Simulation summary

optB86b-vdW on r2SCAN geometries predicts that diffusion of interstitial palladium in Ta [Im-3m, #229] (remark: the same calculation in r2SCAN missed its lab check) has an energy of the highest transition state relative to the substitutional impurity of 4.40 eV.

r²SCAN predicts that diffusion of interstitial silicon in W [Pm-3n, #223] (remark: this method missed its lab check) has an energy of the highest transition state relative to the substitutional impurity of 5.38 eV.